At the GGA-PBEsol level, a P(S) center in NpOS [P4/nmm, #129] (1 in 8) shows a net spin moment of the cell of 23 μB and a largest spin moment on one atom of 2.642 μB.
According to r²SCAN, a Cd(Al) center in GeAl₂O₄ [Ama2, #40] (1 in 12) has a net spin moment of the cell of 1 μB and a largest spin moment on one atom of 0.190 μB.
According to PBEsol+U, Bi substituting for S (site 3 of 3) in Y3MnAlS7 [P63] (1 in 14) (remark: not the ground state) has a net spin moment of the cell of 9 μB and a largest spin moment on one atom of 4.427 μB.
According to GGA-PBEsol, a neutral V(In) center (site 5 of 6) in In₃PAs₂ [Cm, #8] (36-atom cell) (remark: doubtful: the moment doesn't fit the electron count, so bands are partly filled on this k-mesh) has a net spin moment of the cell of 0.894 μB and a largest spin moment on one atom of 0.067 μB.
At the r²SCAN level, a Be(Sn) center in rutile tin dioxide [P4₂/mnm, #136] (1 in 16) (remark: doubtful: two programs disagree under PBEsol) shows a net spin moment of the cell of 2 μB and a largest spin moment on one atom of 0.720 μB.
According to r²SCAN, a Pb(Ga) center (site 2 of 4) in Ga₄In₂P₅As [P3m1, #156] (1 in 16) (remark: doubtful: the moment doesn't fit the electron count, so bands are partly filled on this k-mesh) has a net spin moment of the cell of 0.602 μB and a largest spin moment on one atom of 0.072 μB.
According to PBEsol+SOC, Ge substituting for O in rock-salt CaO [Fm-3m] (3.7% Ge) has a net spin moment of the cell of 1.987 μB, a largest spin moment on one atom of 0.662 μB and a largest orbital moment on one atom, in size of 0.165 μB.
At the r²SCAN level, a Rh(Ru) center in double perovskite RuLa₂NaO₆ (1 in 4) (remark: not the ground state; doubtful) shows a net spin moment of the cell of 7 μB and a largest spin moment on one atom of 1.761 μB.